We ran r²SCAN on Sc₂CO (space group R3̄m) and found that its interband absorption edge is 0.46 eV, its solar-weighted absorptance of an optically thick sample is 66 %, its light transmittance τ_v of a 10 nm layer is 44 %, its width of the hyperbolic region is 0.00 eV and its mean interband ε″ (800–2500 nm) is 6.8.
We ran r²SCAN on Mg₅Ag₅Ga₂ (space group C2/m) and found that its DOS at E_F is 0.27 per eV per atom.